At the r2SCAN meta-GGA level, MnCdCu2S4 [I-42m, No. 121] shows an atomic volume of 20 Å³ per atom.
At the r2SCAN meta-GGA level, Y4SiSeS2 [P2/m, No. 10] shows an atomic volume of 23 Å³ per atom.
At the r²SCAN+rVV10 level, BiIrLa3O [P21/m, No. 11] shows an atomic volume of 29 Å³ per atom.
According to r²SCAN+rVV10, PrBi [Fm-3m] has an atomic volume of 35 Å³ per atom.